{"formula": "RePd6Au2", "sg": "C2/m, no. 12", "case": "+1% (010) biaxial strain", "xc": "PBEsol", "DOS within ~0.2 eV of EF [states/eV per atom]": 1.159, "E_strained − E_unstrained [meV/atom]": 1.898, "mean in-plane normal stress in the tension-positive convention [GPa]": 1.895}
{"formula": "Sc2Ni2Zn", "sg": "Immm", "case": "-2.25% biaxial strain in the (010) plane, other dimensions held", "xc": "EV93", "DOS within ~0.2 eV of EF [states/eV per atom]": 0.628}
{"formula": "Zr6N", "sg": "P-31m, no. 162", "case": "uniaxial strain ε = +1% along [11-20]", "xc": "WC", "DOS within ~0.2 eV of EF [states/eV per atom]": 0.926}
{"formula": "SiMnSe4", "sg": "C2/m, no. 12", "case": "keeping the TiMnSe4 lattice", "xc": "optPBE-vdW", "DOS within ~0.2 eV of EF [states/eV per atom]": 0.205, "spin polarisation of the electronic states near the Fermi level [%]": -5.89, "maximum local spin moment [μ_B]": 2.895}
{"formula": "Zn8AlGa", "sg": "C2/m, no. 12", "case": "-1.5% (001) biaxial strain", "xc": "LDA", "DOS within ~0.2 eV of EF [states/eV per atom]": 0.298}
{"formula": "BaCuZn2", "sg": "Cmcm, no. 63", "case": "+1% (100) biaxial strain", "xc": "r²SCAN", "remark": "doubtful: the average over energy may be far from the value at the Fermi level itself, and can even change the other way", "DOS within ~0.2 eV of EF [states/eV per atom]": 0.446}
{"formula": "Cu2O", "sg": "P42/mnm", "xc": "WC", "DOS within ~0.2 eV of EF [states/eV per atom]": 0.138}
{"formula": "PtCuGaAl", "sg": "F-43m", "xc": "PBEsol", "DOS within ~0.2 eV of EF [states/eV per atom]": 0.241, "mean Fermi velocity ⟨vF⟩ [10⁵ m/s]": 10.71, "elastic stiffness c11 [GPa]": 155.3, "elastic stiffness c12 [GPa]": 166.8, "elastic stiffness c44 [GPa]": 64.42}